NbSn3S5Se3 (space group No. 8), at 2 GPa; DFT (PBEsol); density of states within about 0.4 eV of the Fermi level: 0.290 states/eV per atom
Ag2ZnSiTe4 (space group No. 82); vdW-DF-C09; formation energy: 0.01 eV per atom